W3MoGeSi7 (Imm2), +2.4% biaxial strain in the (001) plane by PBE+rVV10L -> near-Fermi-level density of states (DOS, window half-width ≈ 0.4 eV) 0.137 states/eV per atom
Sr3FeN3 (P63/m) by LDA -> near-Fermi-level density of states (DOS, window half-width ≈ 0.4 eV) 0.350 states/eV per atom, maximum local spin moment 1.517 μB
CoNiSi4 (R-3m), -2.4% biaxial strain in the (0001) plane, other dimensions held by PBE -> near-Fermi-level density of states (DOS, window half-width ≈ 0.4 eV) 0.196 states/eV per atom, strain energy Es 19.36 meV per atom, half-trace of the in-plane stress tensor (compression negative) -10.48 GPa
MnHfSi (Cmcm) by PBEsol -> near-Fermi-level density of states (DOS, window half-width ≈ 0.4 eV) 0.677 states/eV per atom, DOS spin polarization near EF -4.27 %, maximum local spin moment 1.374 μB
TaNbP2 (P3m1) by WC -> near-Fermi-level density of states (DOS, window half-width ≈ 0.4 eV) 0.540 states/eV per atom
GaB2Sb3 (P3m1) by PBEsol -> near-Fermi-level density of states (DOS, window half-width ≈ 0.4 eV) 0.161 states/eV per atom
V2WMoTe8 (Pmm2), +1.5% (010) biaxial strain, out-of-plane dimension fixed by PBEsol (remark: doubtful) -> near-Fermi-level density of states (DOS, window half-width ≈ 0.4 eV) 0.536 states/eV per atom
Nb3MoS8 (Cm) by r²SCAN -> near-Fermi-level density of states (DOS, window half-width ≈ 0.4 eV) 0.476 states/eV per atom
hexagonal FeGe (P6/mmm), no spin by WC (remark: doubtful) -> near-Fermi-level density of states (DOS, window half-width ≈ 0.4 eV) 1.519 states/eV per atom
Fe6Co5Ni (Cmmm), +1% biaxial strain parallel to (001) by LDA -> near-Fermi-level density of states (DOS, window half-width ≈ 0.4 eV) 1.155 states/eV per atom, DOS spin polarization near EF -68.61 %, maximum local spin moment 2.652 μB
Sr3NbHf2O9 (P4/mmm) by PBEsol (remark: doubtful) -> near-Fermi-level density of states (DOS, window half-width ≈ 0.4 eV) 0.153 states/eV per atom
Ba3SrRu2O9 (P-3m1) by PBEsol -> near-Fermi-level density of states (DOS, window half-width ≈ 0.4 eV) 0.558 states/eV per atom, DOS spin polarization near EF 8.00 %